* SnAgFrCl₂F₄ (C2, monoclinic), biaxially strained by +1.6% in the (001) plane: PET-MAD-S 1.6 (machine-learned potential) strain energy 1.170 meV/atom, average in-plane stress (σxx + σyy)/2 (tensile > 0) 0.444 GPa
* AlFe₃N₄ (R3m, rhombohedral), +2.4% biaxial strain in (0001), no Poisson relaxation: GGA-PBEsol (remark: doubtful) strain energy 19.68 meV/atom
* hafnium pentatelluride (HfTe₅) (Cmcm, orthorhombic), under uniaxial strain of -3% in the [100] direction: PET-MAD-S 1.6+D3(BJ) (machine-learned potential) strain energy 5.971 meV/atom, uniaxial stress (+ tensile, − compressive) -1.959 GPa
* Cu₅AgRu₂ (P3m1, trigonal), under uniaxial strain of +1.5% in the [0001] direction: PET-OMat-S (machine-learned potential) strain energy 1.842 meV/atom, uniaxial stress (+ tensile, − compressive) 2.969 GPa
* Ti₃Sr₂BaO₉ (P4/mmm, tetragonal), biaxially strained by +2% in the (100) plane: GGA-PBEsol strain energy 10.13 meV/atom, average in-plane stress (σxx + σyy)/2 (tensile > 0) 6.738 GPa
* C8H10 (Pbca), -1.5% biaxial strain in the (100) plane: rVV10 strain energy 0.156 meV/atom, average in-plane stress (σxx + σyy)/2 (tensile > 0) -0.198 GPa
* B₆PBi₃Sb₂ (P3m1, trigonal), under uniaxial strain of +2.4% in the [1-100] direction: SevenNet-0 (machine-learned potential) strain energy 3.398 meV/atom, uniaxial stress (+ tensile, − compressive) 2.466 GPa
* Ni₅Mn₃ (Cmmm, orthorhombic), under uniaxial strain of -2% in the [010] direction: PET-OMat-S (machine-learned potential) strain energy 1.792 meV/atom, uniaxial stress (+ tensile, − compressive) -2.345 GPa
* SnAg₂SSe₂ (Cmc2₁, orthorhombic), shear strain of +3.38% between the [010] and [100] directions: PET-MAD-S 1.6 (machine-learned potential) strain energy 0.635 meV/atom, shear stress τ 0.232 GPa
* C5H5NTe3 (P-1), +2.4% biaxial strain in the (001) plane: rVV10 strain energy 0.809 meV/atom, average in-plane stress (σxx + σyy)/2 (tensile > 0) 0.205 GPa
* Cu4Cd2HfSnS8 (Amm2), +1.6% uniaxial strain along [100], other dimensions held: r²SCAN strain energy 1.719 meV/atom, uniaxial stress (+ tensile, − compressive) 1.801 GPa
* BaSr3O8 (Fmmm), -1% uniaxial strain along [001]: GGA-PBEsol strain energy 1.011 meV/atom, uniaxial stress (+ tensile, − compressive) -1.944 GPa